Computed values

According to LC-ωPBE-D3(BJ)/SMD//B3LYP-D4, aqueous silicon–hydrogen bond oxidation in the Si(SiH3)F2–H cluster model of Si with H2SO5 as the oxidizer (3 further explicit waters, etchant at 1 mol/L, its parts already together, multistep oxidation) (remark: this method missed its lab check; in ωB97M-V/SMD it lies below a neighboring minimum, so is no barrier from that side) has a Gibbs energy of the first transition state relative to the separated reactants (Si-O forms and H transfer, 25 °C) of 49.8 kJ/mol.

According to PBE0-D3(BJ)/SMD//B3LYP-D4, the cleavage of the Si–N bond of the silicon nitride cluster model Si(OH)3-NH2 by H3PO4 in aqueous solution (6 further explicit waters, etchant at 1 mol/L, associative path) (remark: this method missed its lab check; the vibrations don't confirm a saddle) has a Gibbs energy of the first transition state relative to the separated reactants (Si-O forms, 25 °C) of -1.2 kJ/mol.

At the DLPNO-CCSD(T)/CBS//B3LYP-D4 plus ωB97M-V/SMD solvation level, the aqueous oxidation of the Si-Si bond of SiH(NH2)2-SiH3 (a cluster model of silicon-rich nitride) by H2O2 (3 further explicit waters, etchant at 1 mol/L, multistep oxidation) (remark: this method missed its lab check; no saddle was found, so a constrained structure stands in for it) shows a Gibbs energy of the first transition state relative to the separated reactants (Si-O forms, 25 °C) of 67.3 kJ/mol.

According to r²SCAN-D4/SMD//B3LYP-D4, HCl-induced Ge–Cl bond rupture in Ge(OH)3-Cl in aqueous media (3 further explicit waters, etchant at 1 mol/L, its parts already together, associative path) (remark: this method missed its lab check; in ωB97M-V/SMD it lies below a neighboring minimum, so is no barrier from that side) has a Gibbs energy of the first transition state relative to the separated reactants (Ge-Cl forms, 25 °C) of 19.4 kJ/mol and a Gibbs energy of the second transition state relative to the separated reactants (Ge-Cl breaks, 25 °C) of 19.7 kJ/mol.